Within transition-state theory with Eckart tunneling on ωB97M-V//ωB97X-D3(BJ), the gas-phase reaction Sn(CH3)(OH)3 + H2O → Sn(OH)4 + CH4 (remark: this method missed its lab check on rates) is found to have a log10 of the reaction probability per collision (100 °C, high-pressure limit) of -22.7, a log10 of the reaction probability per collision (200 °C, high-pressure limit) of -19.2, a log10 of the reaction probability per collision (300 °C, high-pressure limit) of -16.7 and a log10 of the reaction probability per collision (400 °C, high-pressure limit) of -14.9.

Within transition-state theory with Eckart tunneling on ωB97M-V//ωB97X-D3(BJ), the gas-phase ligand-exchange reaction NbI5 + SiH2Cl2 → NbHI4 + SiHCl2I (remark: not checked against measurements) is found to have a log10 of the reaction probability per collision (100 °C, high-pressure limit) of -15.1, a log10 of the reaction probability per collision (200 °C, high-pressure limit) of -13.3, a log10 of the reaction probability per collision (300 °C, high-pressure limit) of -12.0 and a log10 of the reaction probability per collision (400 °C, high-pressure limit) of -11.2.

the gas-phase abstraction Ru(cymene)(chd) + CH3 → Ru(cyclo[C(CH(CH3)2)CHCHC(CH2)CHCH])(chd) + CH4 (chd: 1,3-cyclohexadiene, cymene: p-cymene) was studied in transition-state theory with Eckart tunneling on ωB97M-V//ωB97X-D3(BJ) (remark: not checked against measurements), where its log10 of the reaction probability per collision (100 °C, high-pressure limit) equals -10.0, its log10 of the reaction probability per collision (200 °C, high-pressure limit) equals -9.1, its log10 of the reaction probability per collision (300 °C, high-pressure limit) equals -8.4 and its log10 of the reaction probability per collision (400 °C, high-pressure limit) equals -7.8.

the gas-phase ligand exchange Co(acac)2 + SiH2I2 → Co(acac)I + SiH2IOC(CH3)(CHC(CH3)(O)) (acac: acetylacetonate) was studied in transition-state theory with Eckart tunneling on ωB97M-V//ωB97X-D3(BJ) (remark: not checked against measurements), where its log10 of the reaction probability per collision (100 °C, high-pressure limit) equals -8.2, its log10 of the reaction probability per collision (200 °C, high-pressure limit) equals -7.9, its log10 of the reaction probability per collision (300 °C, high-pressure limit) equals -7.7 and its log10 of the reaction probability per collision (400 °C, high-pressure limit) equals -7.5.

Within transition-state theory with Eckart tunneling on ωB97M-V//ωB97X-D3(BJ), the gas-phase reaction MoF6 + SiH3NHSiH3 → Mo(N(SiH3)2)F5 + HF (second reactant: a molecular model of an imide bridge; surface modeled: silicon nitride) (remark: not checked against measurements) is found to have a log10 of the reaction probability per collision (400 °C, high-pressure limit) of -12.4.

the gas-phase reaction between Si(OCH3)4 and CH3 yielding Si(OCH2)(OCH3)3 and CH4 by abstraction was studied in transition-state theory with Eckart tunneling on ωB97M-V//ωB97X-D3(BJ), where its log10 of the reaction probability per collision (100 °C, high-pressure limit) equals -9.1, its log10 of the reaction probability per collision (200 °C, high-pressure limit) equals -8.2, its log10 of the reaction probability per collision (300 °C, high-pressure limit) equals -7.5 and its log10 of the reaction probability per collision (400 °C, high-pressure limit) equals -6.9.

Within transition-state theory with Eckart tunneling on ωB97M-V//ωB97X-D3(BJ), the gas-phase protolysis SiH(CH3)3 + HBr → SiBr(CH3)3 + H2 (remark: this method missed its lab check on rates) is found to have a log10 of the reaction probability per collision (100 °C, high-pressure limit) of -20.3, a log10 of the reaction probability per collision (200 °C, high-pressure limit) of -16.8, a log10 of the reaction probability per collision (300 °C, high-pressure limit) of -14.5 and a log10 of the reaction probability per collision (400 °C, high-pressure limit) of -12.8.

the gas-phase abstraction from the zirconium complex Zr(N(CH3)2)4 by H, yielding Zr(CH3NCH2)(N(CH3)2)3 and H2 was studied in transition-state theory with Eckart tunneling on ωB97M-V//ωB97X-D3(BJ) (remark: not checked against measurements), where its log10 of the reaction probability per collision (100 °C, high-pressure limit) equals -3.3, its log10 of the reaction probability per collision (200 °C, high-pressure limit) equals -2.9, its log10 of the reaction probability per collision (300 °C, high-pressure limit) equals -2.7 and its log10 of the reaction probability per collision (400 °C, high-pressure limit) equals -2.5.

the gas-phase ligand exchange Cu(dmap)2 + Al(CH3)3 → Cu(dmap)(CH3) + Al(dmap)(CH3)2 (dmap: 1-dimethylamino-2-propoxide) was studied in transition-state theory with Eckart tunneling on ωB97M-V//ωB97X-D3(BJ) (remark: not checked against measurements; overstated, as the saddle lies below the reactants; the pair may be trapped as a complex), where its log10 of the reaction probability per collision (100 °C, high-pressure limit) equals -0.2, its log10 of the reaction probability per collision (200 °C, high-pressure limit) equals -1.4, its log10 of the reaction probability per collision (300 °C, high-pressure limit) equals -2.4 and its log10 of the reaction probability per collision (400 °C, high-pressure limit) equals -3.0.

the gas-phase reaction between Nb(CH3)3Cl2 and OH yielding Nb(CH2)(CH3)2Cl2 and H2O by abstraction was studied in transition-state theory with Eckart tunneling on ωB97M-V//ωB97X-D3(BJ) (remark: not checked against measurements), where its log10 of the reaction probability per collision (100 °C, high-pressure limit) equals -3.0, its log10 of the reaction probability per collision (200 °C, high-pressure limit) equals -3.0, its log10 of the reaction probability per collision (300 °C, high-pressure limit) equals -3.0 and its log10 of the reaction probability per collision (400 °C, high-pressure limit) equals -3.0.

the gas-phase reaction between SnCl2 and SiCl3 yielding SnCl and SiCl4 by abstraction was studied in transition-state theory with Eckart tunneling on ωB97M-V//ωB97X-D3(BJ) (remark: overstated, as the saddle lies below the reactants), where its log10 of the reaction probability per collision (100 °C, high-pressure limit) equals -1.9, its log10 of the reaction probability per collision (200 °C, high-pressure limit) equals -2.8, its log10 of the reaction probability per collision (300 °C, high-pressure limit) equals -3.3 and its log10 of the reaction probability per collision (400 °C, high-pressure limit) equals -3.7.

Within transition-state theory with Eckart tunneling on ωB97M-V//ωB97X-D3(BJ), the gas-phase ligand-exchange reaction WO(CH3)3Cl + Al(CH3)3 → WO(CH3)4 + Al(CH3)2Cl (remark: not checked against measurements; overstated, as the saddle lies below the reactants) is found to have a log10 of the reaction probability per collision (100 °C, high-pressure limit) of -1.4, a log10 of the reaction probability per collision (200 °C, high-pressure limit) of -2.6, a log10 of the reaction probability per collision (300 °C, high-pressure limit) of -3.4 and a log10 of the reaction probability per collision (400 °C, high-pressure limit) of -3.9.

the gas-phase ligand exchange Co(CH2CHCH2)(CO)3 + SiH(CH3)3 → CoH(CO)3 + Si(CH2CHCH2)(CH3)3 was studied in transition-state theory with Eckart tunneling on ωB97M-V//ωB97X-D3(BJ) (remark: not checked against measurements), where its log10 of the reaction probability per collision (100 °C, high-pressure limit) equals -24.2, its log10 of the reaction probability per collision (200 °C, high-pressure limit) equals -20.4, its log10 of the reaction probability per collision (300 °C, high-pressure limit) equals -17.9 and its log10 of the reaction probability per collision (400 °C, high-pressure limit) equals -16.1.

Within transition-state theory with Eckart tunneling on ωB97M-V//ωB97X-D3(BJ), the gas-phase ligand exchange via proton transfer NbCl5 + CH3C(O)OH → Nb(CH3C(O)O)Cl4 + HCl (remark: this method missed its lab check on rates; overstated, as the saddle lies below the reactants) is found to have a log10 of the reaction probability per collision (100 °C, high-pressure limit) of -3.5, a log10 of the reaction probability per collision (200 °C, high-pressure limit) of -3.8, a log10 of the reaction probability per collision (300 °C, high-pressure limit) of -3.9 and a log10 of the reaction probability per collision (400 °C, high-pressure limit) of -3.9.

Within transition-state theory with Eckart tunneling on ωB97M-V//ωB97X-D3(BJ), the gas-phase abstraction Rh(acac)(cod) + CH3 → Rh(cyclo[CH2CH2CHCHCH2CHCHCH])(acac) + CH4 (acac: acetylacetonate, cod: 1,5-cyclooctadiene) (remark: not checked against measurements) is found to have a log10 of the reaction probability per collision (100 °C, high-pressure limit) of -8.2, a log10 of the reaction probability per collision (200 °C, high-pressure limit) of -7.4, a log10 of the reaction probability per collision (300 °C, high-pressure limit) of -6.8 and a log10 of the reaction probability per collision (400 °C, high-pressure limit) of -6.4.

Within transition-state theory with Eckart tunneling on ωB97M-V//ωB97X-D3(BJ), the gas-phase ligand exchange via proton transfer RhF6 + HN(CH3)2 → Rh(N(CH3)2)F5 + HF (remark: this method missed its lab check on rates; in ωB97M-V at 300 °C it's limited by collisions, so only an upper bound; needs a change of spin, so may be far slower; overstated, as the saddle lies below the reactants) is found to have a log10 of the reaction probability per collision (100 °C, quartet path, high-pressure limit) of 0.0, a log10 of the reaction probability per collision (200 °C, quartet path, high-pressure limit) of 0.0, a log10 of the reaction probability per collision (300 °C, quartet path, high-pressure limit) of 0.0 and a log10 of the reaction probability per collision (400 °C, quartet path, high-pressure limit) of 0.0.